First-principles data

| compound | case | method | remark | result |
|---|---|---|---|---|
| Cl substituting for Si at the tetragonal MoSi2(110)/Ti-terminated TiN(111) coincidence interface | one solute atom per 0.71 nm², matched at 4:9 surface cells, rotated by 0.1°, TiN strained by 0.9% and 0.6% | GGA-PBEsol | the same calculation in r2SCAN missed its lab check; an idealized interface, with no sites tried inside the TiN; the conductor would break within itself first | change in ideal work of separation per segregant atom, Rice-Wang thermodynamic model, segregant on the TiN fracture surface (negative if embrittling) -4.21 eV |
| conversion of H2O and SiH2(OH)(SnH3) to SiH2(OH)2 and SnH4 in an aqueous medium | undissociated molecules at 1 mol/L in pure water, no explicit solvent | PBE0-D3(BJ)/SMD//B3LYP-D4 | checked against only a few measurements | G(products) − G(reactants) at 25 °C -79.7 kJ mol⁻¹ |
| K–Re pair (neutral atoms, isolated) | lowest electronic state found, relative to the separate atoms | scalar-relativistic ωB97M-V | not checked against measurements; lacks spin-orbit coupling, which matters here | E_int at R = 1 Å 144.0 eV; E_int at R = 1.1 Å 92.80 eV; E_int at R = 1.2 Å 61.22 eV; E_int at R = 1.3 Å 41.08 eV; E_int at R = 1.4 Å 27.59 eV; E_int at R = 1.5 Å 18.42 eV |
| (3-aminopropyl)triethoxysilane adsorbed on hydroxylated monoclinic ZrO2(-111), with 4.5 bridging OH per nm² | coverage 0.75 per nm², intact | HSE06-D3//r2SCAN+rVV10 | not checked against measurements; a bond of the surface opens | adsorption energy, defined as E(adsorbate/surface) − E(surface) − E(free adsorbate) -2.43 eV |
| W(NtBu)2(NMe2)2 adsorbed on α-cristobalite SiO2(101) with 4.9 single silanols per nm² | coverage 0.61 per nm², intact | rev-vdW-DF2//r2SCAN+rVV10 | the same calculation in r2SCAN+rVV10 missed its lab check | adsorption energy, defined as E(adsorbate/surface) − E(surface) − E(free adsorbate) -0.95 eV |
| bare W(110) surface | MoCl5 adsorbed on a full inhibitor layer of pyrrole (bound by pyrrole → C4H4N* + ½ H2; 4.7 per nm²), 1.48 nm² cell | r2SCAN+rVV10 | the adsorbed precursor is ionized, so this holds only at about one per cell | shortest distance from the molecule's Cl to an inhibitor's H 2.33 Å; height of the precursor's Mo relative to the undisturbed layer's topmost non-H atom 0.8 Å; net Bader charge on the adsorbed molecule -0.93 e |
| Er-doped tetragonal (P42/nmc) Hf0.5Zr0.5O2 with Er on 6.25% of cation sites and compensating vacancies on 1.56% of O sites | stress-free, one quasi-random Hf15Zr15Er2O63 cell | r2SCAN+rVV10 | - | ECN(Er) 7.7; average bond length of Er 2.307 Å; ECN(Hf) 6.6; average bond length of Hf 2.138 Å; ECN(Zr) 6.9; average bond length of Zr 2.162 Å |
| pseudomorphic Al/Pd(110) | 3 monolayers | r2SCAN+rVV10 | the program warned about an electronic state; the slab's magnetism may be an artefact | work function (WF) 4.31 eV; shortest distance between the first layer and substrate Pd atoms 2.49 Å; Bader charge per atom in the first layer 1.60 e; magnitude of the topmost atomic layer's Hirshfeld magnetic moment per atom (spin only) 0.00 Bohr magnetons |
| H–Si(111) (one H on each surface Si) | ordered monolayer of the alkene C12H7F17 (Si-H* + R-CH=CH2 → Si-CH2CH2R*, R = 1H,1H,2H,2H-perfluorodecyl), 2.23 molecules per nm², 2 per cell | rev-vdW-DF2 | not checked against measurements | monolayer formation energy per molecule from the uncoated substrate and the vapor (negative values favorable) -2.07 eV; monolayer formation energy per unit area from the uncoated surface and the gas (negative if favourable) -4.6 eV/nm² |
| bare Ru(0001) | (ethylcyclopentadienyl)(pyrrolyl)ruthenium adsorbed on a full inhibitor layer of (dimethylamino)trimethylsilane (bound by SiMe3(NMe2) → SiC5H14N* + ½ H2; 1.9 per nm²), less one molecule per cell,, 1.57 nm² cell | transition-state theory on optB88-vdW//r2SCAN+rVV10 | not checked against measurements; with estimated vibrations | Arrhenius E_des for intact molecular desorption at 250 °C 2.27 eV; log10 of the molecular desorption rate constant in s⁻¹ at 150 °C -8.9; log10 of the molecular desorption rate constant in s⁻¹ at 250 °C -3.7; log10 of the molecular desorption rate constant in s⁻¹ at 350 °C -0.3 |
| step BH3* + Br* → BH2* + HBr* on Mo(110) with a preadsorbed Br coverage of 6.2 nm⁻² | 1.12 nm² cell | harmonic transition-state theory on optB88-vdW//rev-vdW-DF2 | the same calculation in rev-vdW-DF2 missed its lab check on clean surfaces' barriers; the barrier may be too high, as the path starts above the reactants' lowest state | log10 of the forward rate constant in s⁻¹ at 200 °C, per site at unit coverages -14.0; log10 of the forward rate constant in s⁻¹ at 300 °C, per site at unit coverages -9.1; log10 of the forward rate constant in s⁻¹ at 400 °C, per site at unit coverages -5.7; lg(k_rev/s⁻¹) at 300 °C, site-normalised, unit coverages 6.3 |
| Ti-site-substituted TiO2 of α-PbO2 type containing 4 Si per 8-formula-unit cell | one quasi-random cell, stress-free, space group P1 | HSE06 on r2SCAN+rVV10 geometries | not checked against measurements; the α-PbO2-type cell's phonons weren't tested | calculated Eg 4.0 eV |
| an adlayer of OH on Si-terminated TaSi2(10-12) | 1.53 nm² cell | optB88-vdW//rev-vdW-DF2 | not checked against measurements | E_form per adsorbate (mean, 0.7 nm⁻², reference states H2O(g), H2(g)) -1.21 eV; E_form per adsorbate (mean, 2.0 nm⁻², reference states H2O(g), H2(g)) -1.20 eV |
| the reaction HCOOH* → COOH* + H* on Ni(111) | - | harmonic transition-state theory on rev-vdW-DF2 | this method missed its lab check on barriers | log₁₀ of the forward rate constant kf (s⁻¹) at 200 °C 8.0; log₁₀ of the forward rate constant kf (s⁻¹) at 300 °C 8.8; log₁₀ of the forward rate constant kf (s⁻¹) at 400 °C 9.3; lg(k_rev/s⁻¹) at 300 °C, site-normalised, unit coverages 5.1; log10 of the reaction probability per gas-surface collision at 300 °C -2.0 |
| diamond-cubic Ge | Rh_Ge defect, charge -1 | GGA-PBEsol | rough, as its electronic state depends on the k-points | separation between the rhodium atom and each of its 4 nearest germanium atoms 2.34 Å |
| one Au atom adsorbed on the Ta-terminated side of a clean θ-TaN(0001) slab | - | transition-state theory on RPBE with rev-vdW-DF2's prefactor | the same calculation in r2SCAN+rVV10 missed its lab check on barriers | adatom hop rate per path along the easy diffusion direction at 25 °C 1.2e+08 s⁻¹; adatom hop rate per path along the easy diffusion direction at 100 °C 8e+08 s⁻¹; adatom hop rate per path along the easy diffusion direction at 250 °C 6.9e+09 s⁻¹; adatom hop rate per path along the easy diffusion direction at 400 °C 2.3e+10 s⁻¹ |